Computed values

At the PBEsol+SOC level, Co$_3$Ta in Fmmm shows a magnetic moment of 0.57 μB per atom.
According to hybrid DFT (HSE06), Bi$_2$PtSr in Cmmm has a bulk modulus of 51 GPa.
According to DFT (r2SCAN), In$_4$ZrY in F$\bar{4}$3m (remark: without LO-TO splitting) has a highest zone-center phonon of 240 cm⁻¹.
According to SCAN, ordered Ga$_{0.5}$Al$_{0.5}$BSb$_2$ in Pmm2 (remark: doubtful: the gap is so narrow that the bands may be crossed or inverted) has a theoretical band gap of 0.05 eV.